Simulation summary

HISS run on Sc6ReO12 (space group R-3), (11-20) surface, 9.2 Å film finished: computed band gap = 2.74 eV
DFT-LDA run on orthorhombic BaZnIn₄ (space group #63) (remark: doubtful) finished: density of states within about 0.4 eV of the Fermi level = 0.372 states/eV per atom